DFT results

amorphous InGaZnO4 of low density (5.24 g/cm³), In atom (bonded to 4 O at 2.01 to 2.11 Å), defect-free, quenched sample 4 by r²SCAN (remark: such values missed their lab check, which had only other elements; a learned potential made the glass; the sign means little, as η is near 1) => ¹¹⁵In NMR quadrupolar coupling parameter C_Q 289 MHz, asymmetry η_Q of the quadrupole coupling tensor 0.93
copper (Fm-3m, No. 225), C-O interstitial pair, 108 atoms in the defect-free supercell by RPBE on rescaled r2SCAN geometries (remark: not checked against measurements) => binding energy (most stable structure identified, positive for attraction and negative for repulsion) 0.114 eV
NiSi2-on-NiSi2(111) thermal ALD (Si-terminated starting surface, Ni(CH2CHCH2)2 pulse, then SiHCl3 pulse, then H2 pulse), doses: 10 Pa for 2 s then 100 Pa for 10 s then 100 Pa for 10 s, with 5 s purges by a mean-field microkinetic model on optB88-vdW//rev-vdW-DF2 (worse than guessing on published processes) (remark: this model missed its lab check; growth from the precursor alone may be false; the model has no sink for the precursor's carbon, so any that stays limits growth; saturation is unsure, as dense layers rebuild the surface; no growth of NiSi2, with solid C favoured; that may be false, as this functional puts deposition too far uphill; not yet steady) => net number of Ni atoms deposited per unit area per cycle at 100 °C 0.048 atoms/nm², net number of Si atoms deposited per unit area per cycle at 100 °C 0.024 atoms/nm², net number of Ni atoms deposited per unit area per cycle at 200 °C 0.067 atoms/nm², net number of Si atoms deposited per unit area per cycle at 200 °C 0.00 atoms/nm²
the reaction cyclo[CH(SiH3)CHCHCHCH]* → cyclo[CH(SiH2)CHCHCHCH]* + H* on Si-terminated tetragonal MoSi2(112) by optB88-vdW//rev-vdW-DF2 (remark: the same calculation in rev-vdW-DF2 missed its lab check) => activation energy from the adsorbed reactant 1.16 eV, apparent activation energy relative to the gas-phase reactant -0.58 eV
atomic O adsorbed on Ru(0001) precovered with 1.3 dmpd per nm², 1.59 nm² cell, dmpd: 2,4-dimethylpentadienyl by rev-vdW-DF2 => sum of net atomic Bader charges over the adsorbate -0.88 e, change in surface work function after adsorption 0.01 eV, highest unscaled harmonic adsorbate frequency ω_max 469 cm^-1
monoclinic hafnium dioxide (P21/c), Hf-site Tc, lowest-energy configuration for each charge state by HSE06 (remark: the supercell may bias an open shell's anisotropy; not checked against measurements) => ΔE_f (q = 0) at a hydrostatic volume change ΔV/V_0 = -1.5% -25 meV, ΔE_f (q = 0) at a hydrostatic volume change ΔV/V_0 = +1.5% 31 meV, E_form(ε_biax = -2%) − E_form(ε_biax = 0), (001) plane, q = 0 -183 meV, E_form(ε_biax = +2%) − E_form(ε_biax = 0), (001) plane, q = 0 149 meV, ΔE_f (q = 0) at -1% strain under uniaxial stress along [100] -2 meV, ΔE_f (q = 0) at +1% strain under uniaxial stress along [100] 4 meV
amorphous Si3N4 with 4.3 NH2 and 4.3 NH per nm², reaction N-H* + Hf(NMe2)4 → N-Hf(NMe2)3* + HNMe2 (Hf(NMe2)4 = tetrakis(dimethylamido)hafnium) at a full inhibitor layer of methanesulfonic acid (bound by MeSO3H + NH2* → CH3SO3* + NH3; 3.4 per nm²), 1.16 nm² cell, gas at 10 Pa by transition-state theory on optB88-vdW//r2SCAN+rVV10 (remark: not checked against measurements; its edge-sharing tetrahedra may be unusually reactive; one patch of a glass that a learned potential made; the slab has a lower form; with estimated vibrations) => Arrhenius activation energy for reaction from the adsorbed state (250 °C) 2.25 eV, log10 of the forward rate constant from the adsorbed state (s⁻¹) at 250 °C -8.6, log10 of the probability of reaction per gas-surface collision at 250 °C -23.8
the aqueous oxidation of the Al-Sb bond of Al(OH)2(H2O)-SbH2 (a cluster model of AlSb) by H2O2, 3 further explicit waters, etchant at 1 mol/L, multistep oxidation by ωB97M-V/SMD//B3LYP-D4 (remark: this method missed its lab check; includes the metal's uptake of water; the metal may hold too few waters) => E_el(product complex) − E_el(separated reactants) -496.8 kJ/mol
zinc-blende gallium(III) arsenide (F-43m, No. 216), W_{Ga}, 1 × 10^20 defects per cm^3, each with charge +1 and 2 unpaired electrons, no phonon scattering by free carriers by r2SCAN + T-matrix and Boltzmann transport (remark: this method missed its lab check on dopants that give free carriers; the defect's scattering is probably a little low; leaves out scattering by the defect's spin or reorientation) => phonon thermal conductivity k_ph at 300 K for a Casimir length of 20 nm 5.69 W/(m·K), phonon thermal conductivity k_ph at 300 K for a Casimir length of 100 nm 11.1 W/(m·K), phonon thermal conductivity k_ph at 300 K for a Casimir length of 1000 nm 18.6 W/(m·K)
solid Hf(C9H13)(C5H5)Cl2 (C9H13 has SMILES CCCCc1ccc[cH-]1), molecular crystal, space group Pna21, 4 formula units per primitive cell, hypothetical packing copied from the Zr analogue by r2SCAN-D4//rev-vdW-DF2 (remark: the same calculation in rev-vdW-DF2 missed its lab check on differences between like compounds) => magnitude of the static lattice energy (vibrations neglected) 111.1 kJ/mol, ΔH_sub(298 K) estimated as ΔE_static − 2RT 106.1 kJ/mol, D4 contribution to ΔE_sub (static) 63.2 kJ/mol
polar orthorhombic (Pca21) HfO2 with Al on 6.25% of the cation sites, Sc on 6.25% of the cation sites and compensating vacancies on 3.12% of the O sites, stress-free, one quasi-random Hf28Al2Sc2O62 cell, single domain, axis 1 the long one and 3 along the polarization as counted from fluorite by r²SCAN (remark: not checked against measurements) => e31 -0.65 C m⁻², e32 -2.52 C m⁻², e15 -0.29 C m⁻², e24 1.55 C m⁻²
rutile TiO2, (110) film clamped to the lattice of WO2, space group Imma, the ideal rutile cell's axes a ≤ b by LDA (remark: not checked against measurements) => lattice parameter along the a axis 4.729 Å, unit cell parameter b 4.729 Å, cell parameter along the c axis 2.755 Å, volume per formula unit 30.75 Å³, largest cell-angle deviation Δθ_max from 90° 3.2 degrees
amorphous InZnO_x (In/Zn = 1/1), O atom (bonded to 1 In and 2 Zn; 2.87 Å from the defect) at an O vacancy (charge +2; the missing O was bonded to 3 In and 1 Zn; nearest metals In at 2.1 Å, Zn at 2.5 Å, In at 2.6 Å, In at 2.6 Å and In at 3.5 Å) by LAK on r2SCAN geometries (remark: such values missed their lab check; a learned potential made the glass; includes a lasting rearrangement of the glass; the sign means little, as η is near 1) => ¹⁷O quadrupole coupling C_Q (eQV_zz/h) 3.85 MHz
amorphous In-Ga oxide (In:Ga = 1:5), Ga atom (neighbours O at 1.81, 1.82 and 1.84 Å; nearest metal Ga at 2.74 Å; 2.36 Å from the defect) with the most spin in its sphere at an O vacancy (charge +1; the missing O was bonded to 3 Ga; nearest metals Ga at 1.8 Å, Ga at 2.2 Å, Ga at 2.4 Å, Ga at 3.4 Å and Ga at 3.5 Å) by LAK on r2SCAN geometries (remark: a learned potential made the glass; this form is never the stable one in HSE06) => s-orbital spin population in the atom's PAW sphere 0.060 electrons, p-projected spin density integrated over the atomic PAW sphere 0.100 electrons, d contribution to the atomic spin moment inside the PAW sphere 0.012 electrons
a-In–Ga–Zn–O with cation ratio In:Ga:Zn = 1:1:4, Zn atom (neighbours O at 1.95, 1.96 and 2.00 Å; H at 1.58 Å; nearest metal Zn at 2.81 Å; 1.58 Å from the defect) at an O vacancy holding one H (charge -1; as H on metal; the missing O was bonded to 4 Zn; nearest metals Zn at 1.5 Å, Zn at 1.7 Å, In at 2.1 Å, Zn at 2.7 Å and Zn at 3.3 Å) by HSE06 ΔSCF on r2SCAN geometries (remark: not checked against measurements; a learned potential made the glass; it may ionize in a larger cell; metals trap two of the electrons, and in HSE06 such forms are almost never as stable as charge +1; without the cell's charged background, about 0.2 eV higher per unit of positive charge) => Zn 2p BE shift vs. mean Zn BE of the defect-free film -0.14 eV
cubic Laves phase Os2La, r²SCAN geometry by HSE06 => product of bulk resistivity and electron mean free path, ρ₀λ, for constant mean free path 11.7 ×10⁻¹⁶ Ω m²
polar dissociation of an isolated SiCl(OH)2 molecule to SiCl(OH)⁺ and OH⁻ by electron impact by B2GP-PLYP-D3(BJ)//ωB97X-D3(BJ) (remark: not checked against measurements) => thermochemical threshold at 0 K 11.02 eV
a-SiO2 with a surface OH coverage of 4.1 per nm², reaction OctSH → C8H17S* + H* (by S-H scission, opening one of the surface's Si-O bonds; OctSH = 1-octanethiol), 2.90 nm² supercell, gas pressure 10 Pa by transition-state theory on optB88-vdW//r2SCAN+rVV10 (remark: r2SCAN+rVV10 missed its lab check on sticking probabilities; a lower path may exist; one patch of a glass that a learned potential made; the product can fall back, so it assumes a further step that takes 1 s; the slab has a lower form; with estimated vibrations) => log₁₀ of the net reaction rate per surface site (s⁻¹) at 150 °C, side reactions ignored -10.6, log₁₀ of the net reaction rate per surface site (s⁻¹) at 250 °C, side reactions ignored -11.0, log₁₀ of the net reaction rate per surface site (s⁻¹) at 350 °C, side reactions ignored -11.7, log₁₀ of the net reaction rate per surface site (s⁻¹) at 450 °C, side reactions ignored -12.2
zircon-type hafnium orthosilicate, F_{O}, charge 0, spin 1/2, about Cs symmetry, nucleus: Si with 3 O at 1.61 to 1.62 Å and 1 Si at 2.66 Å, with the most spin by DD-PBE0 on HSE06 geometries (remark: this charge is never the stable one; the isotropic part lacks core polarization) => isotropic part of the ²⁹Si hyperfine tensor -804 MHz, anisotropic HF interaction constant b for ²⁹Si (defined by A∥ = a + 2b) -49.6 MHz
loss of one H from AlH2(N(CH3)3)* to form AlH(N(CH3)3)* and H* on mixed Al/Co-terminated CoAl(110) by RPBE//rev-vdW-DF2 (remark: this method puts whole depositions too far uphill) => reaction energy with each species adsorbed separately -0.40 eV
amorphous InGaO_x (In/Ga = 1/2), O atom (bonded to 2 In and 1 Ga; 3.79 Å from the defect) at interstitial H (charge +1; as a hydroxyl; nearest metals Ga at 2.3 Å, In at 2.5 Å, In at 2.5 Å, Ga at 2.7 Å and Ga at 2.9 Å) by r²SCAN (remark: such values missed their lab check; a learned potential made the glass) => ¹⁷O quadrupole coupling C_Q (eQV_zz/h) 6.03 MHz, asymmetry η_Q of the quadrupole coupling tensor 0.40
a-TiO2 with a surface OH coverage of 4.1 per nm², reaction Mo(NtBu)2(NMe2)2 → Mo(NtBu)2(NMe2)* + NMe2* (Mo(NtBu)2(NMe2)2 = bis(tert-butylimido)bis(dimethylamido)molybdenum), 1.46 nm² supercell, gas pressure 10 Pa by transition-state theory on optB88-vdW//r2SCAN+rVV10 (remark: r2SCAN+rVV10 missed its lab check on sticking probabilities; a higher saddle may lie on the way; a lower path may exist; one patch of a glass that a learned potential made; the product can fall back, so it assumes a further step that takes 1 s; the saddle covers only part of the step; the saddle may be that of another motion; with estimated vibrations) => log₁₀ of the net reaction rate per surface site (s⁻¹) at 150 °C, side reactions ignored -1.5, log₁₀ of the net reaction rate per surface site (s⁻¹) at 250 °C, side reactions ignored -4.9, log₁₀ of the net reaction rate per surface site (s⁻¹) at 350 °C, side reactions ignored -7.2, log₁₀ of the net reaction rate per surface site (s⁻¹) at 450 °C, side reactions ignored -8.9
the aqueous cleavage of the Zn-O bond of Zn(OH)(H2O)2-OGa(OH)2(H2O) (a cluster model of an oxide of In, Ga, Zn or Sn, such as IGZO or ITO) by oxalic acid, 3 further explicit waters, etchant at 1 mol/L, an alternative to the lowest path found, a path on which the metal first binds the new group by LC-ωPBE-D3(BJ)/SMD//B3LYP-D4 (remark: this method missed its lab check; rough, as a constrained structure stands in for a saddle; the metal has fewer neighbors than in many solids, so may react far more easily than its film; the metal may hold too few waters; ωB97M-V's barriers on metals are below measured ones; forms with a further bridge, which can be much lower, were left out) => effective activation Gibbs energy at 25 °C (maximum rise above the lowest preceding minimum, reactants included) 26.6 kJ/mol
silicon-I, (Au_{Si} + C_{i}) complex, charge 0, spin 3/2, about Cs symmetry, nucleus: Si with 4 Si at 2.32 to 2.36 Å, 3.39 Å from the atom with the most spin, mean of 2 alike by HSE06 (remark: a state with opposed spins is lower; the ground state is unsure; the isotropic part lacks core polarization) => ²⁹Si A-tensor principal component of least magnitude -10.0 MHz, median-magnitude eigenvalue of A(²⁹Si) -10.3 MHz, largest-magnitude principal value of the ²⁹Si hyperfine tensor -20.0 MHz